Within r2SCAN+rVV10 with HSE06 band edges, rhombohedral AgInO2 (01-12)/cubic InSb (100) is found to have a valence offset (film less substrate) of -1.79 eV and a conduction offset (film less substrate) of -0.26 eV.
Within r2SCAN+rVV10 with HSE06 band edges, scheelite-type CaZnF4 (001)/orthorhombic GeSe (001) is found to have a valence offset (film less substrate) of -5.52 eV and a conduction offset (film less substrate) of 0.97 eV.
Within r2SCAN+rVV10 with HSE06 band edges, cubic SiGe (110)/cubic Ge (110), fit 2 (remark: this method missed its lab check) is found to have a valence offset (film less substrate) of -0.42 eV and a conduction offset (film less substrate) of -0.08 eV.
Within r2SCAN+rVV10 with HSE06 band edges, tetragonal InGaSb2 (001) [zincblende (100)]/orthorhombic AlO2H (100) is found to have a valence offset (film less substrate) of 4.02 eV and a conduction offset (film less substrate) of -3.72 eV.
Cmce P(010) on Pnma NdRhO3(100) was studied in r2SCAN+rVV10 with HSE06 band edges (remark: 4f levels left out), where its valence offset (film less substrate) equals 1.41 eV and its conduction offset (film less substrate) equals -0.46 eV.
monoclinic HfZrO4 (001) [ferroelectric hafnia (100)]/ferroelectric orthorhombic ZrO2 (100) was studied in r2SCAN+rVV10 with HSE06 band edges, where its valence offset (film less substrate) equals -0.03 eV and its conduction offset (film less substrate) equals 0.19 eV.
tetragonal CuInS2 (101)/tetragonal CuGaSe2 (101), fit 2 was studied in r2SCAN+rVV10 with dielectric-dependent hybrid r2SCAN band edges (remark: not checked against measurements), where its valence offset (film less substrate) equals -0.19 eV and its conduction offset (film less substrate) equals -0.35 eV.
Fdd2 PtF4(010) on P4/nmm CaHCl(001) was studied in r2SCAN+rVV10 with HSE06 band edges, where its valence offset (film less substrate) equals -1.31 eV and its conduction offset (film less substrate) equals -2.93 eV.
rhombohedral Fe2O3 (01-12)/orthorhombic AlInN2 (010) [wurtzite (10-10)] was studied in r2SCAN+rVV10 with HSE06 band edges, where its valence offset (film less substrate) equals -0.55 eV and its conduction offset (film less substrate) equals 0.38 eV.
orthorhombic PtF4 (110)/monoclinic SrNb2O6 (101) was studied in r2SCAN+rVV10 with HSE06 band edges, where its valence offset (film less substrate) equals -0.56 eV and its conduction offset (film less substrate) equals -1.77 eV.
Within r2SCAN+rVV10 with HSE06 band edges, C2/c PrNbO4(22-1) on Pmn21 Cu2MgSiSe4(010) (remark: 4f levels left out) is found to have a valence offset (film less substrate) of -2.65 eV and a conduction offset (film less substrate) of 0.47 eV.
Within r2SCAN+rVV10 with HSE06 band edges, cubic GaP (110)/tetragonal BaCu2O2 (001) is found to have a valence offset (film less substrate) of -0.14 eV and a conduction offset (film less substrate) of -0.51 eV.